Ta₅S₂ (space group I4/mmm) was studied in rev-vdW-DF2, where its formation energy equals -0.55 eV/atom.
SrNi₂As₂ (space group I4/mmm) was studied in r²SCAN, where its formation energy equals -0.73 eV/atom.
Within r²SCAN, Zr₂PTe (space group R3m) is found to have a formation energy of -1.30 eV/atom.
Within r²SCAN, L12 TiIr₃ is found to have a formation energy of -0.78 eV/atom.
Within r²SCAN, Ba3MgO (space group Pm-3m) is found to have a formation energy of -1.12 eV/atom.
Within r²SCAN, half-Heusler NbRuSb is found to have a formation energy of -0.53 eV/atom.
Within r²SCAN, Ca₂BeN₂ (space group C2/m) is found to have a formation energy of -1.11 eV/atom.
Ir₃Sn₇ (space group Im3̄m) was studied in PBEsol, where its formation energy equals -0.29 eV/atom.
Sb₃Se₂ (space group R3̄m) was studied in r²SCAN+rVV10, where its formation energy equals -0.12 eV/atom.
Y₃Mg₂Cu₃ (space group Cmcm) was studied in r²SCAN, where its formation energy equals -0.17 eV/atom.
Mg₂(BO₃)F (space group Pnma) was studied in PBEsol, where its formation energy equals -2.90 eV/atom.
Within r²SCAN, MoNiB₂ (space group Pnma) is found to have a formation energy of -0.42 eV/atom.
Within r²SCAN, Sc₅AsS₄ (space group Immm) is found to have a formation energy of -2.01 eV/atom.
Within HSE06, BiMoO4 (space group Cmcm) is found to have a formation energy of -1.60 eV/atom.
ordered Ge₀.₅Si₀.₅S₂ (space group I4̄) was studied in r²SCAN+rVV10, where its formation energy equals -0.58 eV/atom.
Within r²SCAN+rVV10, ordered Cd₀.₂₅Zn₀.₇₅Se (space group P4̄3m) is found to have a formation energy of -0.79 eV/atom.
Within r²SCAN+rVV10, anti-PbCl2-type Cs₂Se is found to have a formation energy of -1.32 eV/atom.
LiSiB (space group F-43m) was studied in r²SCAN, where its formation energy equals -0.18 eV/atom.
Within r²SCAN+rVV10, ZnAl2GeN4 (space group Pmn21) is found to have a formation energy of -1.04 eV/atom.
AcTiO₃ (space group Pm3̄m) was studied in r²SCAN, where its formation energy equals -3.50 eV/atom.
Within HSE06, CaTaO₂N (space group Pmc2₁) is found to have a formation energy of -2.48 eV/atom.
Sr₄V₄O₁₁ (space group Pm) was studied in r²SCAN, where its formation energy equals -2.94 eV/atom.
Ag₂ZnBr₂Cl₂ (space group Pmn2₁) was studied in r²SCAN+rVV10, where its formation energy equals -0.81 eV/atom.
Sb₄Te₂S (space group R3̄m) was studied in r²SCAN+rVV10, where its formation energy equals -0.12 eV/atom.